Calculated properties

junction between In0.5625Al0.125Ga0.3125As and InAlAs (56.25% In), (001) orientation, at the in-plane lattice constant of InP by HSE06 + spin-orbit coupling -> conduction-band edge of the second layer above that of the first layer 0.352 eV, valence-band edge of the first layer above that of the second layer 0.171 eV, calculated bandgap of the first layer 0.771 eV, calculated bandgap of the second layer 1.29 eV
Pd on top of SiGe(001) by r²SCAN with HSE06 band edges -> φBn 0.743 eV, φBp 0.292 eV
hexagonal Ho(10-10) on cubic LiCl(100) by r²SCAN+rVV10 with HSE06 band edges (remark: this method failed a lab check: a barrier's change between two metals on one substrate; 4f levels left out) -> φBn 2.46 eV, φBp 5.43 eV
hexagonal Ru(10-11) on cubic CdF2(110) by r²SCAN+rVV10 with HSE06 band edges (remark: this method failed a lab check: a barrier's change between two metals on one substrate) -> φBn 0.471 eV, φBp 4.75 eV